First-principles data

LAK on r2SCAN geometries run on am-InGaZnO4, H atom (of a hydroxyl; nearest O at 0.979 and 2.11 Å; its O has Zn at 2.00 Å (which has 4 O), Zn at 2.15 Å (4 O), In at 2.18 Å (6 O)) at interstitial H (charge +1; as a hydroxyl; nearest metals Zn at 2.5 Å, Zn at 2.5 Å, In at 2.6 Å, Zn at 2.7 Å and Ga at 3.1 Å) (remark: such values missed their lab check, which had only other elements; a learned potential made the glass; includes a lasting rearrangement of the glass) finished: quadrupole coupling C_Q of ²H = 0.256 MHz, field-gradient asymmetry η = 0.07
LAK on r2SCAN geometries run on amorphous In-Ga oxide (In:Ga = 1:5), H atom (neighbours Ga at 1.57 Å (which has 4 O); nearest O at 2.74 and 2.82 Å) at an O vacancy holding one H (charge -1; as H on metal; the missing O was bonded to 1 In and 2 Ga; nearest metals Ga at 1.9 Å, In at 2.0 Å, Ga at 2.4 Å, Ga at 3.4 Å and Ga at 3.6 Å) (remark: such values missed their lab check, which had only other elements; a learned potential made the glass; metals trap two of the electrons, and in HSE06 such forms are almost never as stable as charge +1) finished: quadrupole coupling C_Q of ²H = 0.075 MHz, field-gradient asymmetry η = 0.06
HSE06 on r2SCAN geometries run on indium gallium oxide (amorphous, 3 In per 1 Ga), H atom (of a hydroxyl; nearest O at 0.978 and 1.88 Å; its O has Ga at 1.91 Å (which has 5 O), Ga at 1.95 Å (5 O)) at interstitial H (charge +1; as a hydroxyl; nearest metals Ga at 2.4 Å, In at 2.5 Å, Ga at 2.5 Å, In at 2.6 Å and In at 3.3 Å) (remark: such values missed their lab check, which had only other elements; a learned potential made the glass) finished: quadrupole coupling C_Q of ²H = 0.246 MHz, field-gradient asymmetry η = 0.09
LAK on r2SCAN geometries run on indium zinc oxide (amorphous, 1 In per 1 Zn), H atom (of a hydroxyl; nearest O at 1.005 and 1.72 Å; its O has In at 2.09 Å (which has 5 O), Zn at 2.21 Å (5 O), In at 2.24 Å (6 O)) at interstitial H (charge +1; as a hydroxyl; nearest metals In at 2.5 Å, In at 2.7 Å, In at 2.7 Å, Zn at 2.8 Å and Zn at 2.9 Å) (remark: such values missed their lab check, which had only other elements; a learned potential made the glass; includes a lasting rearrangement of the glass) finished: quadrupole coupling C_Q of ²H = 0.183 MHz, field-gradient asymmetry η = 0.13
r²SCAN run on amorphous In-Ga-Zn oxide (In:Ga:Zn = 4:2:3), H atom (neighbours In at 1.83 Å (which has 5 O), In at 2.09 Å (3 O); nearest O at 2.43 and 2.53 Å) at an O vacancy holding one H (charge -1; as H on metal; the missing O was bonded to 3 In; nearest metals In at 1.4 Å, In at 2.1 Å, In at 2.3 Å, Zn at 2.9 Å and Zn at 3.3 Å) (remark: such values missed their lab check, which had only other elements; a learned potential made the glass; it may ionize in a larger cell; metals trap two of the electrons, and in HSE06 such forms are almost never as stable as charge +1) finished: quadrupole coupling C_Q of ²H = 0.051 MHz, field-gradient asymmetry η = 0.20
LAK on r2SCAN geometries run on indium zinc oxide (amorphous, 5 In per 1 Zn), H atom (of a hydroxyl; nearest O at 0.971 and 2.20 Å; its O has Zn at 2.01 Å (which has 4 O), In at 2.12 Å (5 O)) at interstitial H (charge -1; as a hydroxyl; nearest metals Zn at 2.4 Å, Zn at 2.5 Å, In at 2.7 Å, In at 2.7 Å and In at 3.5 Å) (remark: such values missed their lab check, which had only other elements; a learned potential made the glass; it may ionize in a larger cell; metals trap two of the electrons, and in HSE06 such forms are almost never as stable as charge +1; includes a lasting rearrangement of the glass) finished: quadrupole coupling C_Q of ²H = 0.280 MHz, field-gradient asymmetry η = 0.03
LAK on r2SCAN geometries run on indium zinc oxide (amorphous, 1 In per 5 Zn), H atom (neighbours Zn at 1.66 Å (which has 3 O), Zn at 1.73 Å (3 O); nearest O at 2.65 and 2.75 Å) at an O vacancy holding one H (charge -1; as H on metal; the missing O was bonded to 1 In and 3 Zn; nearest metals Zn at 1.8 Å, Zn at 2.2 Å, In at 2.3 Å, Zn at 2.5 Å and Zn at 3.1 Å) (remark: such values missed their lab check, which had only other elements; a learned potential made the glass; it may ionize in a larger cell; metals trap two of the electrons, and in HSE06 such forms are almost never as stable as charge +1) finished: quadrupole coupling C_Q of ²H = 0.069 MHz, field-gradient asymmetry η = 0.21
LAK on r2SCAN geometries run on non-crystalline In–Ga–Zn oxide with [In]:[Ga]:[Zn] = 3:1:2, H atom (of a hydroxyl; nearest O at 1.007 and 1.53 Å; its O has Zn at 2.01 Å (which has 5 O), Zn at 2.04 Å (4 O), Zn at 2.08 Å (5 O)) at interstitial H (charge +1; as a hydroxyl; nearest metals Zn at 2.3 Å, Zn at 2.3 Å, Zn at 2.5 Å, In at 2.6 Å and In at 2.7 Å) (remark: such values missed their lab check, which had only other elements; a learned potential made the glass) finished: quadrupole coupling C_Q of ²H = 0.165 MHz, field-gradient asymmetry η = 0.07
HSE06 on r2SCAN geometries run on indium gallium oxide (amorphous, 1 In per 2 Ga), H atom (neighbours Ga at 1.53 Å (which has 3 O), Ga at 2.08 Å (5 O); nearest O at 2.26 and 2.42 Å) at interstitial H (charge -1; as H on metal; nearest metals Ga at 1.5 Å, Ga at 2.1 Å, In at 2.8 Å, Ga at 2.8 Å and In at 2.9 Å) (remark: such values missed their lab check, which had only other elements; a learned potential made the glass; usually not the lowest form at this charge) finished: quadrupole coupling C_Q of ²H = 0.090 MHz, field-gradient asymmetry η = 0.16
r²SCAN run on non-crystalline In–Ga–Zn oxide with [In]:[Ga]:[Zn] = 1:1:2, H atom (of a hydroxyl; nearest O at 0.971 and 2.19 Å; its O has In at 2.17 Å (which has 5 O), Zn at 2.26 Å (6 O), In at 2.27 Å (5 O)) at interstitial H (charge +1; as a hydroxyl; nearest metals In at 2.5 Å, In at 2.6 Å, Zn at 2.7 Å, In at 2.8 Å and Zn at 2.8 Å) (remark: such values missed their lab check, which had only other elements; a learned potential made the glass) finished: quadrupole coupling C_Q of ²H = 0.284 MHz, field-gradient asymmetry η = 0.04
HSE06 on r2SCAN geometries run on non-crystalline In–Ga–Zn oxide with [In]:[Ga]:[Zn] = 1:1:4, H atom (neighbours Zn at 1.65 Å (which has 3 O), Zn at 1.77 Å (4 O); nearest O at 2.55 and 2.66 Å) at an O vacancy holding one H (charge -1; as H on metal; the missing O was bonded to 4 Zn; nearest metals Zn at 1.9 Å, Zn at 2.1 Å, Zn at 2.1 Å, Zn at 2.8 Å and Zn at 3.0 Å) (remark: such values missed their lab check, which had only other elements; a learned potential made the glass; it may ionize in a larger cell; metals trap two of the electrons, and in HSE06 such forms are almost never as stable as charge +1) finished: quadrupole coupling C_Q of ²H = 0.053 MHz, field-gradient asymmetry η = 0.65
LAK on r2SCAN geometries run on non-crystalline In–Ga–Zn oxide with [In]:[Ga]:[Zn] = 1:3:6, H atom (neighbours Ga at 1.60 Å (which has 3 O), Zn at 1.91 Å (3 O); nearest O at 2.45 and 2.60 Å) at interstitial H (charge -1; as H on metal; nearest metals Ga at 1.6 Å, Zn at 1.9 Å, Zn at 2.6 Å, Ga at 2.7 Å and Ga at 3.1 Å) (remark: such values missed their lab check, which had only other elements; a learned potential made the glass; usually not the lowest form at this charge) finished: quadrupole coupling C_Q of ²H = 0.077 MHz, field-gradient asymmetry η = 0.04
LAK on r2SCAN geometries run on amorphous In-Ga-Zn oxide (In:Ga:Zn = 4:1:1), H atom (of a hydroxyl; nearest O at 1.007 and 1.61 Å; its O has Ga at 1.85 Å (which has 4 O), In at 2.16 Å (4 O)) at an O vacancy holding two H (charge +2; as one H on metal and a hydroxyl; the missing O was bonded to 2 In, 1 Ga and 1 Zn; nearest metals In at 1.6 Å, Ga at 2.4 Å, In at 2.5 Å, Zn at 2.8 Å and In at 3.7 Å) (remark: such values missed their lab check, which had only other elements; a learned potential made the glass) finished: quadrupole coupling C_Q of ²H = 0.176 MHz, field-gradient asymmetry η = 0.14
HSE06 on r2SCAN geometries run on gallium zinc oxide (amorphous, 1 Ga per 5 Zn), H atom (of a hydroxyl; nearest O at 0.985 and 1.79 Å; its O has Ga at 1.92 Å (which has 4 O), Zn at 2.01 Å (4 O)) at interstitial H (charge -1; as a hydroxyl; nearest metals Ga at 2.4 Å, Zn at 2.5 Å, Zn at 2.5 Å, Zn at 2.6 Å and Zn at 3.0 Å) (remark: such values missed their lab check, which had only other elements; a learned potential made the glass; it may ionize in a larger cell; metals trap two of the electrons, and in HSE06 such forms are almost never as stable as charge +1; includes a lasting rearrangement of the glass) finished: quadrupole coupling C_Q of ²H = 0.231 MHz, field-gradient asymmetry η = 0.03
HSE06 on r2SCAN geometries run on indium zinc oxide (amorphous, 1 In per 3 Zn), H atom (neighbours Zn at 1.64 Å (which has 3 O), Zn at 1.70 Å (3 O); nearest O at 2.74 and 2.75 Å; H at 2.15 Å) at an O vacancy holding two H (charge 0; as two H on metals; the missing O was bonded to 1 In and 3 Zn; nearest metals Zn at 1.9 Å, Zn at 2.1 Å, Zn at 2.2 Å, In at 2.3 Å and Zn at 3.0 Å) (remark: such values missed their lab check, which had only other elements; a learned potential made the glass) finished: quadrupole coupling C_Q of ²H = 0.078 MHz, field-gradient asymmetry η = 0.21
HSE06 on r2SCAN geometries run on gallium zinc oxide (amorphous, 5 Ga per 1 Zn), H atom (neighbours Ga at 1.59 Å (which has 4 O), Ga at 2.15 Å (3 O); nearest O at 2.46 and 2.61 Å) at an O vacancy holding one H (charge -1; as H on metal; the missing O was bonded to 3 Ga; nearest metals Ga at 1.5 Å, Ga at 1.7 Å, Ga at 1.9 Å, Ga at 3.3 Å and Ga at 3.5 Å) (remark: such values missed their lab check, which had only other elements; a learned potential made the glass; metals trap two of the electrons, and in HSE06 such forms are almost never as stable as charge +1) finished: quadrupole coupling C_Q of ²H = 0.067 MHz, field-gradient asymmetry η = 0.15